Computed values

[PBEsol] OH-terminated amorphous SiO₂ (4.1 OH nm⁻²), band of the O-H stretch of OH bonded to Si (one mode per cell) at the reacting site after the step O-H* + SiH3(NiPr2) → O-SiH3* + HNiPr2, cell area 1.5 nm² (remark: one small patch, and a learned potential made the glass; the product may have lower forms): ⟨d⟩ of the stretching bonds = 0.979 Å
[r2SCAN+rVV10] otherwise H-covered Si(001)-2×1, band of the symmetric B-H stretch of BH2 bonded to Ge and Si (one mode per cell) at the reacting site after the step BH3(g) → BH2* + H* (at the two atoms of one dimer (bare Si and bare Ge)), 2.4 nm² cell (remark: the product may have lower forms): ⟨d⟩ of the stretching bonds = 1.204 Å, bond-projected interatomic force constant in Cartesian coordinates = 20.3 eV/Å²